Q: What does r2SCAN give for a (11-20)-oriented surface of hexagonal W4Co15 (P6_3/m, hexagonal)?
A: The surface energy per unit area is 2.86 J/m^2.

Q: What does r2SCAN+rVV10 give for a (100)-oriented surface of monoclinic Cu2CdSiS4 (P2_1/m, monoclinic)?
A: The surface energy per unit area is 0.29 J/m^2.

Q: What does r2SCAN give for a (010)-oriented surface of orthorhombic Pb7PtTi16O40 (Amm2, orthorhombic)?
A: The surface energy per unit area is 0.80 J/m^2.

Q: What does r2SCAN+rVV10 give for the (100) surface of rutile SnO2 (P42/mnm)?
A: The surface energy per unit area is 1.69 J/m^2.

Task: estimate the r2SCAN result for the (011) surface of KNaAg2Zn2Si2O8 (P1).
Answer: surface energy per unit area 0.69 J/m^2

Task: estimate the r2SCAN result for a (010)-oriented surface of monoclinic Cu7HfTa7TcN16 (C2/m, monoclinic).
Answer: surface energy per unit area 1.27 J/m^2

Q: What does r2SCAN give for a (0001)-oriented surface of rhombohedral Zr4Cd2GaN2 (R3m, rhombohedral)?
A: The surface energy per unit area is 0.87 J/m^2.

Q: What does r2SCAN give for a (10-13)-oriented surface of hexagonal ScRhTe (P6_3mc, hexagonal)?
A: The surface energy per unit area is 0.82 J/m^2.

Task: estimate the r2SCAN result for a (210)-oriented surface of orthorhombic ZnSnN2 (Pna2_1, orthorhombic) (remark: may be polar).
Answer: surface energy per unit area 1.69 J/m^2

Q: What does r2SCAN+U+rVV10 give for a (100)-oriented surface of monoclinic CuSiO3 (C2/m, monoclinic)?
A: The surface energy per unit area is 0.33 J/m^2.

Q: What does r2SCAN give for the (010) surface of Sr2Zn3O5 (Immm)?
A: The surface energy per unit area is 0.85 J/m^2.

Task: estimate the r2SCAN result for a (20-21)-oriented surface of trigonal TaWCN (P3m1, trigonal).
Answer: surface energy per unit area 3.31 J/m^2

Task: estimate the r2SCAN+rVV10 result for the (011) surface of Yb3SiO (Pnma).
Answer: surface energy per unit area 1.36 J/m^2

Q: What does r2SCAN+U give for a (110)-oriented surface of tetragonal CuGaAlO4 (P4_122, tetragonal)?
A: The surface energy per unit area is 1.30 J/m^2.

Q: What does r2SCAN+U give for the (100) surface of Li2CuO2 (Immm)?
A: The surface energy per unit area is 0.72 J/m^2.

Q: What does r2SCAN give for a (10-11)-oriented surface of hexagonal HgHf2Zr2N3 (P6_3/mmc, hexagonal)?
A: The surface energy per unit area is 1.91 J/m^2.